| compound | space group | system | functional | result |
|---|---|---|---|---|
| Ag$_{2}$Zn$_{3}$F$_{8}$ | C2/m, #12 | - | r2SCAN meta-GGA | volume 13.9 Å³/atom |
| orthorhombic bismuth metasilicate | Cmc2$_{1}$, #36 | Mg substitutional on Si | the study of a defect (r2SCAN, against HSE06's band edges, with one trapped carrier's self-interaction removed) | formation energy of the defect with the Fermi level at mid-gap, under growth conditions that favour it 0.42 eV |